Calculations on H_i in a-Ga-Sn-O (Ga:Sn = 1:1) (avg. over sites) with r2SCAN + transition-state theory (remark: a learned potential made the glass; not checked against measurements; in r2SCAN it would probably ionise first at some sites) yield a log10(k/s⁻¹) of the lowest-barrier metal-to-metal H hop at 100 °C, q = -1 of -2.1, a log10(k/s⁻¹) of the lowest-barrier metal-to-metal H hop at 250 °C, q = -1 of 2.1 and a log10(k/s⁻¹) of the lowest-barrier metal-to-metal H hop at 400 °C, q = -1 of 4.5.
Calculations on oxygen vacancy in 1:3:6 amorphous In-Ga-Zn oxide (In:Ga:Zn cation ratio) (avg. over sites) with HSE06 (relaxed in HSE06) + transition-state theory with r2SCAN prefactors (remark: a learned potential made the glass; not checked against measurements) yield a log10 of the vacancy hop rate (s⁻¹), lowest-barrier hop, charge state +2, 100 °C of 2.8.
Calculations on O_i in a-Ga-Zn-O (Ga:Zn = 1:5) (avg. over sites) with HSE06 + transition-state theory with r2SCAN prefactors (remark: a learned potential made the glass; not checked against measurements; it may sooner change its charge at some sites; a lower hop is often missed) yield a log10 ν for the lowest-barrier move of the extra oxide ion, ν in s⁻¹, q = -2, at 100 °C of 3.0, a log10 ν for the lowest-barrier move of the extra oxide ion, ν in s⁻¹, q = -2, at 250 °C of 6.0 and a log10 ν for the lowest-barrier move of the extra oxide ion, ν in s⁻¹, q = -2, at 400 °C of 7.6.
Calculations on an interstitial O2 molecule in amorphous Ga-Zn oxide (Ga:Zn = 2:1) (mean over sites beside voids) with DD-PBE0 + transition-state theory with r2SCAN prefactors (remark: a learned potential made the glass; not checked against measurements; it may sooner change its charge at most sites; a lower hop is often missed; one hop doesn't show how mobile it is) yield a decimal logarithm of the lowest-barrier O2 hopping rate per second at 100 °C, charge 0 of -9.4, a decimal logarithm of the lowest-barrier O2 hopping rate per second at 250 °C, charge 0 of -3.4 and a decimal logarithm of the lowest-barrier O2 hopping rate per second at 400 °C, charge 0 of -0.1.
With HSE06 + transition-state theory with r2SCAN prefactors, we obtain for an O vacancy in amorphous In-Ga-Sn-Zn oxide (In:Ga:Sn:Zn = 2:1:1:2) (avg. over sites) (remark: a learned potential made the glass; not checked against measurements; leaves out hops that are too fast for the theory, which lowers the mean) a log10 of the vacancy hop rate (s⁻¹), lowest-barrier hop, charge state +2, 100 °C of 4.4, a log10 of the vacancy hop rate (s⁻¹), lowest-barrier hop, charge state +2, 250 °C of 6.8 and a log10 of the vacancy hop rate (s⁻¹), lowest-barrier hop, charge state +2, 400 °C of 8.1.
With HISS + transition-state theory with r2SCAN prefactors, we obtain for an interstitial N2 molecule in amorphous In-Ga-Zn oxide (In:Ga:Zn = 2:1:2) (mean over sites beside voids) (remark: a learned potential made the glass; not checked against measurements; a lower hop is often missed; one hop doesn't show how mobile it is) a decimal logarithm of the lowest-barrier N2 hopping rate per second at 100 °C, charge 0 of -4.4, a decimal logarithm of the lowest-barrier N2 hopping rate per second at 250 °C, charge 0 of 0.3 and a decimal logarithm of the lowest-barrier N2 hopping rate per second at 400 °C, charge 0 of 3.0.
Calculations on interstitial O in amorphous In-Ga-Zn oxide (In:Ga:Zn = 3:1:2) (mean over sites) with r2SCAN + transition-state theory (remark: a learned potential made the glass; not checked against measurements; it may sooner change its charge at some sites; a lower hop is often missed; leaves out hops that are too fast for the theory, which lowers the mean) yield a log10 ν for the lowest-barrier move of the extra oxide ion, ν in s⁻¹, q = -2, at 100 °C of 3.7, a log10 ν for the lowest-barrier move of the extra oxide ion, ν in s⁻¹, q = -2, at 250 °C of 6.3 and a log10 ν for the lowest-barrier move of the extra oxide ion, ν in s⁻¹, q = -2, at 400 °C of 7.7.
Calculations on interstitial O in amorphous Ga-Zn oxide (Ga:Zn = 5:1) (mean over sites) with DD-PBE0 + transition-state theory with r2SCAN prefactors (remark: a learned potential made the glass; not checked against measurements; it may sooner change its charge at most sites; a lower hop is often missed) yield a log₁₀ of the minimum-barrier O–O bond-hopping rate to another pair of O (per s), charge 0, at 100 °C of -7.5, a log₁₀ of the minimum-barrier O–O bond-hopping rate to another pair of O (per s), charge 0, at 250 °C of -1.6 and a log₁₀ of the minimum-barrier O–O bond-hopping rate to another pair of O (per s), charge 0, at 400 °C of 1.7.
With HISS + transition-state theory with r2SCAN prefactors, we obtain for a substitutional fluorine impurity (F_O) in amorphous In-Ga-Zn-O of composition In:Ga:Zn = 1:2:1 (avg. over sites) (remark: a learned potential made the glass; not checked against measurements; a lower hop is often missed; one hop doesn't show how mobile it is) a decimal logarithm of the per-second rate for F hopping to another site over the lowest barrier, charge +1, at 100 °C of -12.9, a decimal logarithm of the per-second rate for F hopping to another site over the lowest barrier, charge +1, at 250 °C of -5.4 and a decimal logarithm of the per-second rate for F hopping to another site over the lowest barrier, charge +1, at 400 °C of -1.2.
With HSE06 + transition-state theory with r2SCAN prefactors, we obtain for H_i in a-In-Al-O (In:Al = 2:1) (avg. over sites) (remark: a learned potential made the glass; not checked against measurements; only 6 of 12 sites gave a value; in r2SCAN it would probably ionise first at most sites; a larger cell would probably lower r2SCAN's barrier at some sites) a log₁₀ Γ (Γ in s⁻¹), minimum-barrier hop from metal-bonded H to hydroxyl, charge -1, T = 100 °C of -0.5, a log₁₀ Γ (Γ in s⁻¹), minimum-barrier hop from metal-bonded H to hydroxyl, charge -1, T = 250 °C of 3.4 and a log₁₀ Γ (Γ in s⁻¹), minimum-barrier hop from metal-bonded H to hydroxyl, charge -1, T = 400 °C of 5.6.
Calculations on H_i in a-In-Nb-O (In:Nb = 5:1) (avg. over sites) with HSE06 + transition-state theory with r2SCAN prefactors (remark: a learned potential made the glass; not checked against measurements) yield a lg(k/s⁻¹) of the lowest-barrier H⁺ hop to a different O at 100 °C, charge state +1 of 5.2, a lg(k/s⁻¹) of the lowest-barrier H⁺ hop to a different O at 250 °C, charge state +1 of 7.4 and a lg(k/s⁻¹) of the lowest-barrier H⁺ hop to a different O at 400 °C, charge state +1 of 8.6.
Calculations on an O vacancy occupied by a single H atom in amorphous In-Ga-Zn-O (In:Ga:Zn = 1:1:4) (avg. over sites) with DD-PBE0 + transition-state theory with r2SCAN prefactors (remark: a learned potential made the glass; not checked against measurements) yield a log₁₀ Γ (Γ in s⁻¹), minimum-barrier hop from metal-bonded H to hydroxyl, charge +1, T = 250 °C of 0.8.
With HSE06 (relaxed in HSE06) + transition-state theory with r2SCAN prefactors, we obtain for interstitial H in amorphous In-Ga-Sn oxide (In:Ga:Sn = 1:1:1) (mean over sites) (remark: a learned potential made the glass; not checked against measurements) a lg(k/s⁻¹) of the lowest-barrier H⁺ hop to a different O at 100 °C, charge state +1 of 3.1, a lg(k/s⁻¹) of the lowest-barrier H⁺ hop to a different O at 250 °C, charge state +1 of 5.9 and a lg(k/s⁻¹) of the lowest-barrier H⁺ hop to a different O at 400 °C, charge state +1 of 7.5.
With HSE06 + transition-state theory with r2SCAN prefactors, we obtain for O-vacancy defect in an a-In-Ti-O film composition of In:Ti = 5:1 (atomic) (avg. over sites) (remark: a learned potential made the glass; not checked against measurements) a log10 of the vacancy hop rate (s⁻¹), lowest-barrier hop, charge state +2, 100 °C of 5.5 and a log10 of the vacancy hop rate (s⁻¹), lowest-barrier hop, charge state +2, 250 °C of 7.6.
With HISS + transition-state theory with r2SCAN prefactors, we obtain for interstitial H in amorphous In-Si oxide (In:Si = 14:1) (mean over sites) (remark: a learned potential made the glass; not checked against measurements; in r2SCAN it would probably ionise first at some sites) a log10(k/s⁻¹) of the lowest-barrier metal-to-metal H hop at 100 °C, q = -1 of 1.6, a log10(k/s⁻¹) of the lowest-barrier metal-to-metal H hop at 250 °C, q = -1 of 4.9 and a log10(k/s⁻¹) of the lowest-barrier metal-to-metal H hop at 400 °C, q = -1 of 6.8.
With r2SCAN + transition-state theory, we obtain for interstitial N2 in a-InGaZnO4 (mean over sites beside voids) (remark: a learned potential made the glass; not checked against measurements; a lower hop is often missed; one hop doesn't show how mobile it is) a decimal logarithm of the lowest-barrier N2 hopping rate per second at 100 °C, charge 0 of -9.8, a decimal logarithm of the lowest-barrier N2 hopping rate per second at 250 °C, charge 0 of -3.5 and a decimal logarithm of the lowest-barrier N2 hopping rate per second at 400 °C, charge 0 of 0.0.
With HISS + transition-state theory with r2SCAN prefactors, we obtain for an O vacancy capturing one H in amorphous In-Sn-O (In:Sn = 5:1) (avg. over sites) (remark: a learned potential made the glass; not checked against measurements; in r2SCAN it would probably ionise first at some sites) a log₁₀ Γ (Γ in s⁻¹), minimum-barrier hop from metal-bonded H to hydroxyl, charge +1, T = 100 °C of -4.3, a log₁₀ Γ (Γ in s⁻¹), minimum-barrier hop from metal-bonded H to hydroxyl, charge +1, T = 250 °C of 0.8 and a log₁₀ Γ (Γ in s⁻¹), minimum-barrier hop from metal-bonded H to hydroxyl, charge +1, T = 400 °C of 3.6.
With HISS + transition-state theory with r2SCAN prefactors, we obtain for an O vacancy capturing one H in amorphous In-Zn-O (In:Zn = 1:2) (avg. over sites) (remark: a learned potential made the glass; not checked against measurements; in r2SCAN it would probably ionise first at some sites) a log₁₀ Γ (Γ in s⁻¹), minimum-barrier hop from metal-bonded H to hydroxyl, charge +1, T = 250 °C of -0.5.
Calculations on H at an interstitial site in amorphous In-Sn-Zn oxide (In:Sn:Zn = 4:1:1 at. ratio) (avg. over sites) with HSE06 (relaxed in HSE06) + transition-state theory with r2SCAN prefactors (remark: a learned potential made the glass; not checked against measurements; in r2SCAN it would probably ionise first at some sites; a larger cell would probably lower r2SCAN's barrier at some sites) yield a log10(k/s⁻¹) of the lowest-barrier metal-to-metal H hop at 100 °C, q = -1 of 3.5, a log10(k/s⁻¹) of the lowest-barrier metal-to-metal H hop at 250 °C, q = -1 of 6.3 and a log10(k/s⁻¹) of the lowest-barrier metal-to-metal H hop at 400 °C, q = -1 of 7.8.
With HISS + transition-state theory with r2SCAN prefactors, we obtain for H_i in a-In-Si-O (In:Si = 5:1) (avg. over sites) (remark: a learned potential made the glass; not checked against measurements; only 6 of 18 sites gave a value; in r2SCAN it would probably ionise first at some sites; a larger cell would probably lower r2SCAN's barrier at some sites) a log₁₀ Γ (Γ in s⁻¹), minimum-barrier hop from metal-bonded H to hydroxyl, charge -1, T = 100 °C of -0.8, a log₁₀ Γ (Γ in s⁻¹), minimum-barrier hop from metal-bonded H to hydroxyl, charge -1, T = 250 °C of 3.2 and a log₁₀ Γ (Γ in s⁻¹), minimum-barrier hop from metal-bonded H to hydroxyl, charge -1, T = 400 °C of 5.5.
With HSE06 (relaxed in HSE06) + transition-state theory with r2SCAN prefactors, we obtain for oxygen vacancy in 1:3:2 amorphous In-Ga-Zn oxide (In:Ga:Zn cation ratio) (avg. over sites) (remark: a learned potential made the glass; not checked against measurements; in r2SCAN it would probably ionise first at some sites; a larger cell would probably lower r2SCAN's barrier at some sites) a log10 of the vacancy hop rate (s⁻¹), lowest-barrier hop, charge state 0, 100 °C of -4.6 and a log10 of the vacancy hop rate (s⁻¹), lowest-barrier hop, charge state 0, 250 °C of 0.6.
Calculations on O-vacancy defect in an a-In-Ga-O film composition of In:Ga = 1:5 (atomic) (avg. over sites) with DD-PBE0 + transition-state theory with r2SCAN prefactors (remark: a learned potential made the glass; not checked against measurements; leaves out hops that are too fast for the theory, which lowers the mean) yield a log10 of the vacancy hop rate (s⁻¹), lowest-barrier hop, charge state +2, 100 °C of 1.9, a log10 of the vacancy hop rate (s⁻¹), lowest-barrier hop, charge state +2, 250 °C of 5.1 and a log10 of the vacancy hop rate (s⁻¹), lowest-barrier hop, charge state +2, 400 °C of 6.8.
Calculations on interstitial O in amorphous In-Ga oxide (In:Ga = 2:1) (mean over sites) with r2SCAN + transition-state theory (remark: a learned potential made the glass; not checked against measurements; it may sooner change its charge at some sites; a lower hop is often missed) yield a log10 ν for the lowest-barrier move of the extra oxide ion, ν in s⁻¹, q = -2, at 100 °C of 3.2, a log10 ν for the lowest-barrier move of the extra oxide ion, ν in s⁻¹, q = -2, at 250 °C of 6.0 and a log10 ν for the lowest-barrier move of the extra oxide ion, ν in s⁻¹, q = -2, at 400 °C of 7.6.
With HISS + transition-state theory with r2SCAN prefactors, we obtain for an O vacancy occupied by a single H atom in amorphous In-W-Zn-O (In:W:Zn = 3:1:2) (avg. over sites) (remark: a learned potential made the glass; not checked against measurements) a log10(k/s⁻¹) of the lowest-barrier metal-to-metal H hop at 100 °C, q = +1 of -5.3, a log10(k/s⁻¹) of the lowest-barrier metal-to-metal H hop at 250 °C, q = +1 of -0.2 and a log10(k/s⁻¹) of the lowest-barrier metal-to-metal H hop at 400 °C, q = +1 of 2.6.
Calculations on an O vacancy occupied by a single H atom in a-SnO2 (avg. over sites) with r2SCAN + transition-state theory (remark: a learned potential made the glass; not checked against measurements; in r2SCAN it would probably ionise first at some sites; leaves out hops that are too fast for the theory, which lowers the mean) yield a log₁₀ Γ (Γ in s⁻¹), minimum-barrier hop from metal-bonded H to hydroxyl, charge +1, T = 100 °C of 1.8, a log₁₀ Γ (Γ in s⁻¹), minimum-barrier hop from metal-bonded H to hydroxyl, charge +1, T = 250 °C of 5.1 and a log₁₀ Γ (Γ in s⁻¹), minimum-barrier hop from metal-bonded H to hydroxyl, charge +1, T = 400 °C of 6.9.
Calculations on oxygen vacancy in 1:1:1 amorphous In-Sn-Zn oxide (In:Sn:Zn cation ratio) (avg. over sites) with HISS + transition-state theory with r2SCAN prefactors (remark: a learned potential made the glass; not checked against measurements; only 9 of 24 sites gave a value; in r2SCAN it would probably ionise first at most sites; a larger cell would probably lower r2SCAN's barrier at most sites) yield a log10 of the vacancy hop rate (s⁻¹), lowest-barrier hop, charge state 0, 100 °C of -11.0, a log10 of the vacancy hop rate (s⁻¹), lowest-barrier hop, charge state 0, 250 °C of -3.9 and a log10 of the vacancy hop rate (s⁻¹), lowest-barrier hop, charge state 0, 400 °C of 0.1.
Calculations on H_i in a-In-Hf-O (In:Hf = 5:1) (avg. over sites) with HSE06 (relaxed in HSE06) + transition-state theory with r2SCAN prefactors (remark: a learned potential made the glass; not checked against measurements; in r2SCAN it would probably ionise first at some sites) yield a log10(k/s⁻¹) of the lowest-barrier metal-to-metal H hop at 100 °C, q = -1 of 1.6, a log10(k/s⁻¹) of the lowest-barrier metal-to-metal H hop at 250 °C, q = -1 of 5.0 and a log10(k/s⁻¹) of the lowest-barrier metal-to-metal H hop at 400 °C, q = -1 of 6.9.
With HSE06 + transition-state theory with r2SCAN prefactors, we obtain for an O vacancy capturing one H in amorphous In-Mg-O (In:Mg = 5:1) (avg. over sites) (remark: a learned potential made the glass; not checked against measurements; in r2SCAN it would probably ionise first at some sites) a log10(k/s⁻¹) of the lowest-barrier metal-to-metal H hop at 100 °C, q = +1 of -3.8, a log10(k/s⁻¹) of the lowest-barrier metal-to-metal H hop at 250 °C, q = +1 of 0.9 and a log10(k/s⁻¹) of the lowest-barrier metal-to-metal H hop at 400 °C, q = +1 of 3.6.